DFT results

Within HSE06, B9 Ca1 Cr1 Na2 P15 Re2 (Cm) is found to have a ρ of 4.36 g/cm3 and an energy above the convex hull of competing phases of 96 meV/atom.

valentinite (antimony(III) oxide) was studied in r2SCAN+rVV10, where its ρ equals 5.94 g/cm3, its energy above the convex hull of competing phases equals -35 meV/atom and its E_coh equals 4.28 eV/atom. As measured, Sb2O3 (Pccn) has a density of 5.76 g/cm³ (valentinite, printed as specific gravity). As measured, Sb2O3 (phase not stated) has a cohesive energy of 4.0547 eV per atom (0 K).

N4 Nb1 Ti1 (Cmcm) was studied in r2SCAN, where its ρ equals 4.80 g/cm3, its E_coh equals 6.00 eV/atom and its DOS(E_F) equals 0.441 per eV per atom.

H3 Rh1 (P4/nmm) was studied in r2SCAN, where its ρ equals 6.02 g/cm3, its energy above the convex hull of competing phases equals 73 meV/atom, its E_coh equals 3.07 eV/atom and its DOS(E_F) equals 0.169 per eV per atom.

Within HSEsol, Hf3 O12 Pb4 Ti1 (Pm) is found to have a ρ of 9.79 g/cm3 and an energy above the convex hull of competing phases of 32 meV/atom.

Ag2 Bi1 Pb1 (P-6m2) was studied in r2SCAN, where its ρ equals 10.26 g/cm3, its E_coh equals 2.63 eV/atom and its DOS(E_F) equals 0.365 per eV per atom.

Within r2SCAN, Ni3 Y4 Zn1 (Pmm2) is found to have a ρ of 5.95 g/cm3, an energy above the convex hull of competing phases of 14 meV/atom, an E_coh of 4.35 eV/atom and a DOS(E_F) of 0.68 per eV per atom.

Within r2SCAN, Br1 F24 In4 K1 P4 (I4) is found to have a ρ of 3.47 g/cm3, an energy above the convex hull of competing phases of 57 meV/atom and an E_coh of 3.96 eV/atom.

Within r2SCAN, C1 Pa2 Tl1 (R-3m) is found to have a ρ of 13.16 g/cm3, an energy above the convex hull of competing phases of -7 meV/atom, an E_coh of 5.90 eV/atom and a DOS(E_F) of 1.19 per eV per atom.

Bi6 Cd1 (R-3) was studied in r2SCAN+rVV10, where its ρ equals 10.06 g/cm3, its energy above the convex hull of competing phases equals 71 meV/atom, its E_coh equals 2.30 eV/atom and its DOS(E_F) equals 0.49 per eV per atom.

Ba2 C3 F1 Li1 (P4/mbm) was studied in r2SCAN, where its ρ equals 4.63 g/cm3, its energy above the convex hull of competing phases equals 13 meV/atom and its E_coh equals 5.19 eV/atom.

MgPd2Ag (I4/mmm) was studied in r2SCAN, where its ρ equals 9.03 g/cm3, its energy above the convex hull of competing phases equals 11 meV/atom, its E_coh equals 3.63 eV/atom and its DOS(E_F) equals 0.24 per eV per atom.

Within r2SCAN, Al1 B2 Co1 O6 (R32) is found to have a ρ of 4.30 g/cm3, an energy above the convex hull of competing phases of 29 meV/atom and an E_coh of 6.19 eV/atom.

Lu5CN4 (I4/m) was studied in r2SCAN, where its ρ equals 11.60 g/cm3, its energy above the convex hull of competing phases equals 76 meV/atom, its E_coh equals 6.52 eV/atom and its DOS(E_F) equals 0.28 per eV per atom.

Ag5 Cd1 Si1 (P4/mmm) was studied in r2SCAN, where its ρ equals 8.92 g/cm3, its energy above the convex hull of competing phases equals 120 meV/atom, its E_coh equals 2.78 eV/atom and its DOS(E_F) equals 0.32 per eV per atom.

Within r2SCAN+rVV10, Be2 Ge1 N4 Si1 (I-4) is found to have a ρ of 4.16 g/cm3, an energy above the convex hull of competing phases of 6 meV/atom and an E_coh of 5.62 eV/atom.